DFT results

gas-phase dissociation MgCl(OEt) → MgCl + OEt by CCSD(T)//ωB97X-D3(BJ) (remark: not checked against measurements; a structure keeps a stray imaginary mode) → bond dissociation energy at 0 K 4.16 eV
gas-phase dissociation ZnH(NEt2) → ZnH + NEt2 by ωB97M-V//ωB97X-D3(BJ) (remark: not checked against measurements) → bond dissociation energy at 0 K 3.04 eV
Fe(CO)₃(N₂)(g) dissociating to Fe(CO)₂(N₂)(g) and CO(g) by ωB97M-V//ωB97X-D3(BJ) (remark: not checked against measurements; a ground state's spin is unsure) → bond dissociation energy at 0 K 1.27 eV
gas-phase dissociation AlCl3(NMe3) → AlCl2(NMe3) + Cl by PBE0-D3(BJ)//ωB97X-D3(BJ) (remark: not checked against measurements) → bond dissociation energy at 0 K 5.26 eV
gas-phase dissociation PH(NMe2) → PH + NMe2 by r2SCAN-D4//ωB97X-D3(BJ) (remark: not checked against measurements) → bond dissociation energy at 0 K 2.74 eV
gas-phase dissociation Ru(C4H6) → Ru + 1,3-C4H6, ligand: butadiene by CCSD(T)//ωB97X-D3(BJ) (remark: not checked against measurements; some of this molecule's thresholds have a large triples correction; an atom's spin-orbit lowering may be too small) → bond dissociation energy at 0 K 2.47 eV
Sb(SH)₂(g) dissociating to Sb(SH)(g) and SH(g) by PBE0-D3(BJ)//ωB97X-D3(BJ) (remark: not checked against measurements) → bond dissociation energy at 0 K 2.49 eV
gas-phase dissociation BMe(NH3) → B(NH3) + CH3 by r2SCAN-D4//ωB97X-D3(BJ) (remark: not checked against measurements) → bond dissociation energy at 0 K 3.47 eV